transition-state theory on r2SCAN+rVV10 gives one Ne atom in La₂Si₂O₇ (amorphous) (at one cell's bottleneck, centred 1.87 Å from the nearest atom of the undisturbed glass, closest contact Ne to O 2.37 Å) (remark: not checked against measurements; a learned potential made the glass; bonds of the glass change; the gas only turns or shifts at the saddle; the top is approximate, as no saddle converged; uncertain by an order of magnitude or more; a real film may be far more permeable) a log₁₀[P/(mol m⁻¹ s⁻¹ Pa⁻¹)] (that cell, dilute gas, 25 °C) of -37.5, a log₁₀[P/(mol m⁻¹ s⁻¹ Pa⁻¹)] (that cell, dilute gas, 200 °C) of -28.8, a log₁₀[P/(mol m⁻¹ s⁻¹ Pa⁻¹)] (that cell, dilute gas, 400 °C) of -24.4 and a log₁₀[P/(mol m⁻¹ s⁻¹ Pa⁻¹)] (that cell, dilute gas, 900 °C) of -19.9.
transition-state theory on r2SCAN+rVV10 predicts that one H2 molecule in GeSe₂ (amorphous) (at one cell's bottleneck, in a ring of 11 Ge and 11 Se atoms, centred 2.54 Å from the nearest atom of the undisturbed glass, closest contact H to Se 2.60 Å) (remark: not checked against measurements; a learned potential made the glass; uncertain by an order of magnitude or more; a real film may be far more permeable) has a log₁₀[P/(mol m⁻¹ s⁻¹ Pa⁻¹)] (that cell, dilute gas, 25 °C) of -17.9, a log₁₀[P/(mol m⁻¹ s⁻¹ Pa⁻¹)] (that cell, dilute gas, 200 °C) of -16.1 and a log₁₀[P/(mol m⁻¹ s⁻¹ Pa⁻¹)] (that cell, dilute gas, 400 °C) of -15.1.
transition-state theory on r2SCAN+rVV10 predicts that one Cl2 molecule in TiSi₂O₆ (amorphous) (at one cell's bottleneck, in a ring of 4 Ti, 5 Si and 9 O atoms, centred 2.2 Å from the nearest atom of the undisturbed glass, closest contact Cl to O 2.61 Å) (remark: not checked against measurements; a learned potential made the glass; bonds of the glass change; for the intact gas, which may also react with the glass; counted from a lower form of the glass; a lower path may be missing; uncertain by an order of magnitude or more; a real film may be far more permeable) has a log₁₀[P/(mol m⁻¹ s⁻¹ Pa⁻¹)] (that cell, dilute gas, 200 °C) of -39.1, a log₁₀[P/(mol m⁻¹ s⁻¹ Pa⁻¹)] (that cell, dilute gas, 400 °C) of -32.2 and a log₁₀[P/(mol m⁻¹ s⁻¹ Pa⁻¹)] (that cell, dilute gas, 900 °C) of -25.1.
transition-state theory on PBE0-D3(BJ) on r2SCAN+rVV10 geometries predicts that one Kr atom in Sc₂O₃ (amorphous) (remark: not checked against measurements; a learned potential made the glass; uncertain by an order of magnitude or more; a real film may be far more permeable; in some cells a lower path may be missing, or counted from a lower form of the glass, or one of the path's saddles is unconfirmed, so the barrier may be too low) has a log₁₀[P/(mol m⁻¹ s⁻¹ Pa⁻¹)] for the dilute gas at 25 °C, 5-cell median of -112.3, a log₁₀[P/(mol m⁻¹ s⁻¹ Pa⁻¹)] for the dilute gas at 200 °C, 5-cell median of -76.1 and a log₁₀[P/(mol m⁻¹ s⁻¹ Pa⁻¹)] for the dilute gas at 400 °C, 5-cell median of -57.7.